First-principles data

formula; symmetry; method; result
Hf₂RuPt₅; Pbam; r2SCAN; Fermi-level density of states 0.56 per eV per atom
La4ScSb5; I4/mmm; r²SCAN+rVV10; E_f -1.4 eV atom⁻¹
Y₃Zn₂In₄; C2/m; r2SCAN; mean ε2 over 800–2500 nm (interband only, no Drude term) 24
KAc(SeO₃)₂; R3̄; r2SCAN; "basal-plane hole effective mass 2.6 m_e; hole effective mass along [001] 0.93 m_e"
Y2Pd5Ge2; P4/mmm; r2SCAN; E_f -0.9 eV atom⁻¹
Mg2In3Sn2; P-1; r2SCAN; "distance between the nearest magnesium and tin atoms 3.14 Å; smallest indium–indium separation d_min 3.16 Å"
Zr₂NbRu₅B₂; P4/mbm; r2SCAN; "L* (CIELAB colour) 80; a* 0.00; b* coordinate in CIELAB colour space 0.00; CIELAB chroma C* 1"
La₂TiPt₄Ge₃; P4̄m2; r2SCAN; Fermi-level density of states 0.64 per eV per atom